According to r2SCAN+rVV10, tetragonal Sn (100) on top of orthorhombic Ta3S2 (010) has a work of separation W_sep of 0.453 J/m^2, a minimum distance across the interface d_min of 2.89 Å and a V_CPD of -0.828 eV.

According to r2SCAN+rVV10, rhombohedral Bi (0001) on top of cubic BaF2 (111), fit 2 (remark: this method failed a lab check: work of separation) has a work of separation W_sep of 0.227 J/m^2.

According to r2SCAN+rVV10, tetragonal PbTiO3 (100) on top of cubic ZnS (110) has a work of separation W_sep of 0.683 J/m^2, a minimum distance across the interface d_min of 2.04 Å and a potential step due to the interface dipole of -0.736 eV.

At the r2SCAN+rVV10 level, P4/nmm CaHCl(001) on Pm-3m BaSnO3(100) shows a work of separation W_sep of 0.301 J/m^2, a minimum distance across the interface d_min of 2.99 Å and a potential step due to the interface dipole of -0.334 eV.

At the r2SCAN+rVV10 level, fcc Au (100) on top of tetragonal TiAlN2 (001) [rock salt (100)], fit 2 shows a work of separation W_sep of 2.28 J/m^2, a minimum distance across the interface d_min of 2.68 Å and a V_CPD of 3.53 eV.

According to r2SCAN+rVV10, monoclinic Ni3Sn4 (001) on top of hexagonal Cr2AlC (10-10) has a work of separation W_sep of 1.84 J/m^2, a minimum distance across the interface d_min of 1.88 Å and a V_CPD of -0.0669 eV.

According to r2SCAN+rVV10, cubic AlAs (110) on top of cubic BaSnO3 (110), fit 4 has a work of separation W_sep of 1.96 J/m^2, a minimum distance across the interface d_min of 1.74 Å and a potential step due to the interface dipole of 0.572 eV.

According to r2SCAN+rVV10, Fm-3m CaS(100) on F-43m AlAs(100) has a work of separation W_sep of 0.946 J/m^2, a minimum distance across the interface d_min of 2.38 Å and a potential step due to the interface dipole of -1.97 eV.

According to r2SCAN+rVV10, hexagonal GdInO3 (11-20) on top of hexagonal LaSeF (10-12) has a work of separation W_sep of 1.14 J/m^2, a minimum distance across the interface d_min of 2.13 Å and a potential step due to the interface dipole of -0.00225 eV.

According to r2SCAN+rVV10, P63/mmc Ti3SiC2(0001) on P63/mmc Ti2AlC(0001) has a work of separation W_sep of 6.54 J/m^2, a minimum distance across the interface d_min of 2.69 Å and a V_CPD of 0.759 eV.

At the r2SCAN+rVV10 level, Fd-3m NdPt2(111) on P63/mmc Ru(0001) shows a work of separation W_sep of 3.70 J/m^2, a minimum distance across the interface d_min of 2.69 Å and a V_CPD of -1.08 eV.

According to r2SCAN+rVV10, rhombohedral Ge4As2Te7 (0001) on top of tetragonal Sr4P2O (101) has a work of separation W_sep of 0.647 J/m^2, a minimum distance across the interface d_min of 2.54 Å and a potential step due to the interface dipole of 1.94 eV.

At the r2SCAN+rVV10 level, Pnma BaCu2Se2(001) on R-3c Al2O3(0001) shows a work of separation W_sep of 1.21 J/m^2, a minimum distance across the interface d_min of 2.38 Å and a potential step due to the interface dipole of -1.45 eV.

According to r2SCAN+rVV10, orthorhombic AlInN2 (010) [wurtzite (10-10)] on top of antifluorite Li2O (111) has a work of separation W_sep of 1.52 J/m^2, a minimum distance across the interface d_min of 1.91 Å and a potential step due to the interface dipole of 2.79 eV.

At the r2SCAN+rVV10 level, Fm-3m Cu(111) on P42/ncm AuI(001) (remark: this method failed a lab check: work of separation) shows a work of separation W_sep of 0.526 J/m^2.

At the r2SCAN+rVV10 level, hcp Lu (0001) on top of tetragonal Mo5Si3 (110) shows a work of separation W_sep of 3.58 J/m^2, a minimum distance across the interface d_min of 2.74 Å and a V_CPD of -1.14 eV.